Computed values

## Cl3 Co1 (C2/m), freestanding sheet, layer count 2
GLLB-SC results
remark: doubtful
conduction-band effective mass: 5.18 m0

## ordered Sb2Se1.5Te1.5 (Immm), (001) surface plane, d_slab = 10.8 Å
HLE17 results
remark: doubtful
electron work function: 5.34 eV

## AsSb4P (Cm)
rev-vdW-DF2 results
volume: 28.2 A^3/atom

## As1 Pt1 (P6_3/mmc), (10-10) surface plane, d_slab = 6.7 Å
DFT (r2SCAN) results
electronic density of states near the Fermi level (within about 0.2 eV): 0.600 states/eV per atom

## Ga5 Ir6 Ni1, (001) surface slab, ~13 Å slab cut parallel to {110} of the cubic parent structure, with Cd occupying the outermost Ga sites
hybrid DFT (HSE06) results
electronic density of states near the Fermi level (within about 0.2 eV): 0.244 states/eV per atom
degree of spin polarisation around E_F: -1.75 %
maximum local spin moment: 1.370 μB

## Ag3 Pt1 (Pm-3m)
BEEF-vdW results
R at 589 nm: 61.35 %
optical constant n at 589 nm: 1.705
imaginary part of the refractive index at 589 nm: 3.214
optical constant n at 193 nm: 1.177
imaginary part of the refractive index at 193 nm: 1.330

## O4 Sr1 W1 (C2/c), silver atom occupying a strontium lattice site, substituted fraction x = 1/4
hybrid DFT (HSE06) results
theoretical widest gap in the density of states around E_F: 3.870 eV
theoretical HOMO-LUMO gap: 1.412 eV
total spin moment per cell: 1 μB
maximum local spin moment: 0.495 μB

## Ag2 Br4 Pb1 (C2/m), (110) surface plane, d_slab = 12.7 Å
WC results
electron affinity: 4.04 eV

## ordered Mg0.5Cd0.5S (P-4m2), aluminum atom occupying a magnesium lattice site, substituted fraction x = 1/8
r2SCAN+SOC results
theoretical widest gap in the density of states around E_F: 2.297 eV
theoretical HOMO-LUMO gap: 0.000 eV

## C15 ZrCo2 (Fd-3m), La substituting for Zr, 1 in 8
DFT (r2SCAN) results
electronic density of states near the Fermi level (within about 0.4 eV): 1.210 states/eV per atom

## Sc2SbTe (P63/mmc), (11-20) surface, 8.2 Å film
PET-OMat-S (machine-learned potential) results
surface energy γ: 0.80 J m⁻²

## Ag2 C1 Ca4 N1 (Amm2)
PET-MAD-S 1.6 (machine-learned potential) results
arithmetic mean of the Voigt and Reuss shear moduli: 23.82 GPa
VRH-averaged elastic modulus E: 61.25 GPa
maximum phonon frequency at Γ (simulation cell): 453.5 cm⁻¹
mixing energy relative to Ca2AgN and Ca2AgC in the Cmcm structure: 1.762 meV per atom
Poisson's ratio (Hill): 0.286
speed of sound (longitudinal, polycrystalline): 4.486 km s⁻¹

## Ag1 Mg1 Pd1 Sr1 (R3m), platinum atom occupying a palladium lattice site, substituted fraction x = 1/8
r2SCAN+rVV10 results
energy of substitution: -0.50 eV

## Co1 Hf1 In1 Ni1 (F-43m)
hybrid DFT (HSE06) results
magnetization M: 0.50 μB/atom

## As1 Ni5 Si1 (P4/mmm), gallium atom occupying an arsenic lattice site, substituted fraction x = 1/4
DFT (r2SCAN) results
energy of substitution: 0.10 eV

## Mo1 Nb1 S2 Se2 (Cm)
r2SCAN+D3(BJ) results
electronic density of states near the Fermi level (within about 0.2 eV): 0.514 states/eV per atom

## Al4 Cu1 Ni1 Ru2 (I4mm), (100) surface plane, d_slab = 8.0 Å
hybrid DFT (HSE06) results
remark: doubtful: it includes the strain energy of another functional's geometry
surface energy γ: 2.12 J m⁻²

## C6 Cr1 Ta5 (P-1)
PBEsol+DMFT results
maximum long-time d-shell magnetic moment in the paramagnetic phase: 1.374 μB
instantaneous d-shell moment (maximum over sites): 2.297 μB

## Mn2 Sb2 Sr1 (P-3m1), tellurium atom occupying an antimony lattice site, substituted fraction x = 1/12
DFT (r2SCAN) results
remark: doubtful
total spin moment per cell: 0.290 μB
maximum local spin moment: 4.414 μB

## Hf2 N4 Ti1 Zr1 (C2/m)
DFT-LDA results
remark: doubtful: it includes the strain energy of another functional's geometry
E_f: -2.38 eV per atom

## paraelectric SnPS3, selenium atom occupying a phosphorus lattice site, substituted fraction x = 1/8
DFT-LDA results
remark: doubtful: the cells may differ in a second way, such as a distortion that only some of them made, so their differences needn't come from the stated change
theoretical widest gap in the density of states around E_F: 1.346 eV
theoretical HOMO-LUMO gap: 0.074 eV

## Cu2 Ge3 Sr3 (Cmcm)
hybrid DFT (HSE06) results
remark: doubtful: it includes the strain energy of another functional's geometry
E_f: -0.45 eV per atom

## Ga1 In1 La1 Y1 (P4mm)
MS1 results
electronic density of states near the Fermi level (within about 0.4 eV): 0.591 states/eV per atom

## Ca2ZnNAs (P21/m)
PET-OMAD-S+D3(BJ) (machine-learned potential) results
arithmetic mean of the Voigt and Reuss shear moduli: 45.21 GPa
VRH-averaged elastic modulus E: 111.0 GPa
Poisson's ratio (Hill): 0.228
speed of sound (longitudinal, polycrystalline): 5.483 km s⁻¹
transverse wave speed c_T in a polycrystalline solid: 3.255 km s⁻¹
Θ_D (elastic): 407.6 K